Task: estimate the HSE06+D3 result for In1 S2 Sb1 Se1 [R-3m].
Answer: frequency of the strongest Raman line in HSE06 293 cm⁻¹, scattering efficiency of the strongest Raman line above 50 cm⁻¹ in HSE06 17943.5 10⁻⁹ per cm and steradian, scattering efficiency of all the Raman lines above 50 cm⁻¹, longitudinal ones aside, in HSE06 60043.0 10⁻⁹ per cm and steradian, share of the strongest Raman line in the spectrum's area, in HSE06 30 % and highest vibration at Γ, without the longitudinal shift, in HSE06 293 cm⁻¹

Task: estimate the MPB, on r2SCAN with the gap of HSE06 result for HfZrO4 [P-4m2].
Answer: shortest wavelength at which a waveguide's dispersion is anomalous 501 nm

Q: What does HSE06 give for ordered WSe0.5S1.5 [P-6m2]?
A: The calculated least direct gap is 1.39 eV.

Q: What does r2SCAN+rVV10 give for Cd1 I6 Sn2 [R-3]?
A: The volume is 39.2 Å³/atom.

Q: What does r2SCAN give for F3 N1 Sc2 [R-3m]?
A: The formation energy is -3.33 eV/atom.

Q: What does Ziman's formula (on r2SCAN's electron-phonon coupling, with PBEsol's spin-orbit correction) give for ordered Hf0.75Zr0.25B [Pmm2] (spin-orbit: if heavy)?
A: The rise of the phonon-limited resistivity with temperature at 300 K in r2SCAN, with any correction for spin-orbit coupling is 0.420 % per K.

Task: estimate the r2SCAN result for Be3CoS4 [Pmn21].
Answer: formation energy -1.00 eV/atom

Q: What does r2SCAN+rVV10 give for Ba1 Mg1 Si1 [P4/nmm]?
A: The bulk modulus is 38 GPa.

Q: What does B3LYP, of the electrons alone, at long wavelengths give for ordered In0.75Al0.25P [P-43m]?
A: The birefringence is 0.000 and the refractive index is 2.967.

Task: estimate the r2SCAN+rVV10 result for MgZn4S5 [I-4] (temperature: 300).
Answer: lattice thermal conductivity along c at 300 K by the Boltzmann equation in r2SCAN 20.30 W/(m K)

Q: What does r2SCAN give for Al1 Ga2 N3 [Cmc21]?
A: The lattice thermal conductivity along a at 300 K by the Boltzmann equation in r2SCAN is 113.69 W/(m K), the lattice thermal conductivity along b at 300 K by the Boltzmann equation in r2SCAN is 121.09 W/(m K), the lattice thermal conductivity along c at 300 K by the Boltzmann equation in r2SCAN is 123.90 W/(m K), the free path beyond which half of the heat is carried at 300 K by the Boltzmann equation in r2SCAN is 634.9 nm, the mean lattice thermal conductivity with one isotope of each element at 300 K by the Boltzmann equation in r2SCAN is 126.74 W/(m K) and the share of the heat-carrying phonons' scattering that is by four-phonon collisions at 300 K by the Boltzmann equation in r2SCAN is 2.4 %.

Task: estimate the r2SCAN result for ordered Sn0.125Ge0.5Si0.375 [I-42m].
Answer: shear modulus 55 GPa and Young's modulus 133 GPa